Simulation summary

Compound & System & Functional & Remark & Impurity-induced excess boundary resistance (resistance × area) [fΩ m²] & ASR (area-specific resistance) [fΩ m²] & Mean reflection coefficient for electrons [%] & Area-normalized Landauer conductance [×10¹⁵ S/m²] \\
\hline
nickel-containing Σ = 3 (111)[11̄0] symmetrical tilt (coherent twin) boundary in face-centred cubic Cu & dopant on Cu site, 1.51 dopant atoms/nm² & PBEsol + Landauer transport & the same calculation in r2SCAN missed its lab check on pure metals' clean boundaries; the solute hardly binds there; the solute's site lies off the boundary plane; may not be converged & 0.0386 & 0.0653 & 6.78 & 1.039 \\